Computed values

We ran r²SCAN on Ge3 Sr5(001) surface (space group I4/mcm, No. 140) (outermost layer a half layer of Ge, subsurface 2 Sr) and found that its mean in-plane tensile surface stress is -0.7 N/m. When the (0001) surface of SrAgAs (space group P63/mmc) (ending in half a plane of Sr over AgAs) is calculated with r²SCAN (remark: The ionisation energy lies outside the usual range, so it may be wrong), the mean in-plane tensile surface stress is -0.1 N/m. When the (010) surface of KCu2VS4 (space group Ama2) (ending in S over K) is calculated with r²SCAN, the mean in-plane tensile surface stress is 0.2 N/m. We ran r²SCAN on the (20-1) surface of Ru2O5 (space group C2/c) (ending in O (out of 5 O) over half a plane of Ru, 4 O (out of 5 O) and 2 Ru) and found that its mean in-plane tensile surface stress is -1.2 N/m. When Al1 Ga1 Mn1(001) surface (space group P4_2/mmc, No. 131) (outermost layer a half layer of Mn, subsurface GaAl) is calculated with r²SCAN, the mean in-plane tensile surface stress is 0.9 N/m. We ran r²SCAN on NaCl-type HgSe(110) surface (outermost layer a half layer of HgSe, subsurface HgSe) and found that its mean in-plane tensile surface stress is 0.2 N/m. When Bi2 O7 Ti2(010) surface (space group C2/m, No. 12) (outermost layer Bi, subsurface 2 O) is calculated with r²SCAN, the mean in-plane tensile surface stress is 0.4 N/m. When CsCl-type ZrCo(100) surface (outermost layer a half layer of Zr, subsurface Co) is calculated with r²SCAN, the mean in-plane tensile surface stress is 0.9 N/m. When Mg1 Nb2 O6(001) surface (space group P4_2/mnm, No. 136) (outermost layer a half layer of MgO2, subsurface NbO2) is calculated with r²SCAN, the mean in-plane tensile surface stress is -2.1 N/m. When Ba3 Mg2 Sb4(001) surface (space group C2/m, No. 12) (outermost layer Ba, subsurface Sb) is calculated with r2SCAN+rVV10, the mean in-plane tensile surface stress is -0.2 N/m. When Cr3Si-type V3As(211) surface (outermost layer V, subsurface VAs) is calculated with r²SCAN, the mean in-plane tensile surface stress is 1.9 N/m. We ran r²SCAN on Cu1 Si1 Tm1(0001) surface (space group P6_3/mmc, No. 194) (outermost layer a half layer of Tm, subsurface CuSi) and found that its mean in-plane tensile surface stress is -0.1 N/m. We ran r²SCAN on Cs2 O12 Sr1 V4(100) surface (space group P4/mmm, No. 123) (outermost layer a half layer of CsSr, subsurface 4 O) and found that its mean in-plane tensile surface stress is -0.9 N/m. When rhombohedral Ni3C(10-10) surface (outermost layer Ni3C, subsurface Ni3C) is calculated with r²SCAN, the mean in-plane tensile surface stress is 1.3 N/m. We ran r²SCAN on As1 S2 Sc4(100) surface (space group Cmcm, No. 63) (outermost layer As1 S2 Sc4, subsurface As1 S2 Sc4) and found that its mean in-plane tensile surface stress is 0.8 N/m. When Ag1 Cr4 In1 Se8(110) surface (space group F-43m, No. 216) (outermost layer Cr, subsurface 2 Se) is calculated with r²SCAN, the mean in-plane tensile surface stress is -0.2 N/m. We ran r²SCAN on B2 La1 Ru2(001) surface (space group Fddd, No. 70) (outermost layer Ru, subsurface LaB2) and found that its mean in-plane tensile surface stress is 0.8 N/m. We ran r2SCAN+rVV10 on Br5 Cs2 Tl1(001) surface (space group Pnma, No. 62) (outermost layer CsBr3, subsurface Tl) and found that its mean in-plane tensile surface stress is 0.0 N/m. When Au2 Gd5 Sb1(001) surface (space group I4/mcm, No. 140) (outermost layer a half layer of Sb, subsurface 2 Gd) is calculated with r²SCAN, the mean in-plane tensile surface stress is 0.1 N/m. When Al1 As2 In1(11-20) surface (space group R3m, No. 160) (outermost layer Al1 As2 In1, subsurface Al1 As2 In1) is calculated with r2SCAN+rVV10, the mean in-plane tensile surface stress is 0.7 N/m. We ran r²SCAN on Co1 Dy1 Ga5(101) surface (space group P4/mmm, No. 123) (outermost layer a half layer of Dy, subsurface Ga) and found that its mean in-plane tensile surface stress is 2.0 N/m. When As6 Ca5 Sn2(100) surface (space group Pbam, No. 55) (outermost layer a half layer of Ca, subsurface As) is calculated with r2SCAN+rVV10, the mean in-plane tensile surface stress is 0.6 N/m. We ran r²SCAN on the (10-11) surface of Ti5Si3 (space group P63/mcm) (ending in half a plane of Ti over Si) and found that its mean in-plane tensile surface stress is 2.0 N/m. We ran r²SCAN on Al2 O6 W1(101) surface (space group P4_2/mnm, No. 136) (outermost layer O, subsurface Al, O, O and W) and found that its mean in-plane tensile surface stress is -2.3 N/m. When Ir6 Mn1 W1(201) surface (space group P4/mmm, No. 123) (outermost layer Ir6 Mn1 W1, subsurface Ir6 Mn1 W1) is calculated with r²SCAN, the mean in-plane tensile surface stress is 3.3 N/m. We ran r²SCAN on Nd1 Rh3 Si2(110) surface (space group Imma, No. 74) (outermost layer a half layer of Rh, subsurface Si) and found that its mean in-plane tensile surface stress is 1.1 N/m. We ran r²SCAN on L21 Ni2MnAl(111) surface (outermost layer a half layer of Mn, subsurface Ni) and found that its mean in-plane tensile surface stress is 1.6 N/m. When Bi2 Ca1 O6 Rh1(010) surface (space group P2_1/c, No. 14) (outermost layer a half layer of O, subsurface O, BiO, CaRh, BiO, O, 2 O and O) is calculated with r²SCAN, the mean in-plane tensile surface stress is 0.7 N/m. We ran r²SCAN on the (100) surface of NdNiAl4 (space group Cmcm) (ending in NdNiAl4 over NdNiAl4) and found that its mean in-plane tensile surface stress is 2.0 N/m. We ran r²SCAN on the (100) surface of HoPtAl (space group Pnma) (ending in Ho over Al) and found that its mean in-plane tensile surface stress is 1.4 N/m. When Pb3 S1 Zr5(0001) surface (space group P6_3/mcm, No. 193) (outermost layer a half layer of Zr2S, subsurface Zr3Pb3) is calculated with r²SCAN, the mean in-plane tensile surface stress is 1.2 N/m. We ran r²SCAN on Au4 Ga1(001) surface (space group Cmmm, No. 65) (outermost layer a half layer of Au, subsurface Au2Ga) and found that its mean in-plane tensile surface stress is 0.5 N/m.